MnFe8 [I4/mmm] / PET-OMat-S (machine-learned potential) / lowest ω_opt(Γ) (< 0 if imaginary) 137.4 cm-1
YNiZn₃ [P2₁/m, monoclinic] / PBEsol / lowest ω_opt(Γ) (< 0 if imaginary) 58.06 cm-1
Sr₂RhZn [R3m, rhombohedral] / MACE-MPA-0 (machine-learned potential) / lowest ω_opt(Γ) (< 0 if imaginary) 70.22 cm-1
WPd5Cu4 [P4/mmm] / PET-MAD-S 1.6 (machine-learned potential) / lowest ω_opt(Γ) (< 0 if imaginary) 50.33 cm-1